DFT results

crystal & symmetry & system & observed & functional & remark & result \\
\hline
CuAl3 & P2/c & - & - & DFT-HSE06 & doubtful: the k-mesh, or the interpolation on it, may be too coarse & average DOS within approximately ±0.2 eV of the Fermi level 0.351 states/eV per atom \\
In₃NAs₂ & P3m1 & uniaxial [0001] strain of +1.5% & - & WC & - & average DOS within approximately ±0.2 eV of the Fermi level 0.144 states/eV per atom \\
D022 VPt₃ & I4/mmm & - & VPt3 (phase not stated): ordered moment 1 μB (for V, 1.7 K, atomically ordered) & WC & - & average DOS within approximately ±0.2 eV of the Fermi level 0.936 states/eV per atom; average electron speed at the Fermi level 3.075 10⁵ m/s; spin polarization near the Fermi level 29.12 %; maximum local spin moment 0.574 μB \\
MoNi₂ intermetallic & P6/mmm & - & - & DFT-PBEsol & - & average DOS within approximately ±0.2 eV of the Fermi level 0.886 states/eV per atom; average electron speed at the Fermi level 3.938 10⁵ m/s; polycrystalline shear modulus in the Voigt-Reuss-Hill approximation 105.3 GPa; Young's modulus (Voigt–Reuss–Hill average) 278.4 GPa; C11 438.3 GPa; C12 209.7 GPa \\